Computed values

## SnGeSb4Te8 (C2/m), sheet, 2 layers
LDA results
ionization energy: 4.70 eV

## tetragonal SrCaMo2O8 (I-4)
LDA results
mean electron effective mass: 2.80 m_e

## Cu2ZnGeTe4 (I-42m), Cr substituting for Zn, 1 in 4
r2SCAN results
net spin moment of the cell: 3.999 μB
largest spin moment on one atom: 3.892 μB

## MoPt2-type WPt2
HSE06 results
density of states within about 0.4 eV of the Fermi level: 0.416 states/eV per atom

## InGa3Se3S, two-dimensional crystal
HSE06 results
ionization energy: 6.41 eV

## monoclinic Li6VSbO8 (P2)
r2SCAN results
calculated band gap: 2.51 eV

## Ga2GeO5 (Pnnm), V substituting for Ge, 1 in 4
r2SCAN results
net spin moment of the cell: 1 μB

## monoclinic FeCoPd4Ni10 (C2/m)
HSE06 results
remark: doubtful: the cells may be in different spin or electronic states, so their differences needn't come from the stated change
density of states within about 0.4 eV of the Fermi level: 0.344 states/eV per atom
spin polarisation near the Fermi level: -40.37 %

## (11-20) rhombohedral Sc2BiS surface (R-3m), film 3.8 angstroms in thickness
r2SCAN results
surface energy: 0.75 J/m2

## InGaN2 (Pm), Zn substituting for In (site 2 of 3), 1 in 6
r2SCAN results
lattice constant a: 5.784 Å
lattice constant b: 3.311 Å
lattice constant c: 8.216 Å
mean distance from the doped site to its 4 nearest neighbours: 2.048 Å
change in volume per atom: -2.350 %

## (010) monoclinic SrWO4 surface (P2/c), film 11.6 angstroms in thickness
PBEsol results
electron affinity: 3.00 eV

## monoclinic Fe2Pd2Ni5 (C2/m)
EAM (force field) results
shear modulus (Hill average): 52.14 GPa
Young's modulus (Hill average): 139.9 GPa
highest zone-centre vibration of the computed cell: 261.1 cm⁻¹
Poisson's ratio (Hill average): 0.342
longitudinal speed of sound in a polycrystal: 4.795 km/s
transverse speed of sound in a polycrystal: 2.349 km/s